m-hafnium oxide, complex of a substitutional Sr impurity at the Hf site and a substitutional Ba impurity at the Hf site (Sr_Hf–Ba_Hf), charge-state-specific ground-state geometry by HSE06 hybrid DFT (remark: the pair may not be bound; not checked against measurements) -> minimum eigenvalue of the elastic dipole tensor P(q = -4), electron chemical potential at the VBM (positive for a defect that expands the host) 13.4 eV, elastic dipole tensor, middle principal component, q = -4, EF at VBM, positive if the defect expands the lattice 41.9 eV, maximum eigenvalue of the elastic dipole tensor Pij for q = -4 and EF = E_VBM (positive = expansive) 45.6 eV
diamond cubic silicon, complex of an In substitutional and an In substitutional (In_Si–In_Si), charge-state-specific ground-state geometry by r2SCAN meta-GGA -> P_min (q = 0), lowest principal value of the elastic dipole tensor Pij (P > 0 for expansion) 3.1 eV, middle principal value of the elastic dipole tensor Pij at q = 0 (positive = expands the crystal) 19.0 eV, largest principal value of the elastic dipole tensor in charge state 0 (positive for lattice expansion) 19.0 eV